DFT results

| Crystal | Symmetry | Case | Functional | Energy relative to the unstrained cell [meV/atom] | Shear stress [GPa] |
|---|---|---|---|---|---|
| zinc-blende MgSe | F-43m | +1.12% shear strain between [001] and [110] | PET-MAD-S 1.6 (machine-learned potential) | 0.315 | 0.313 |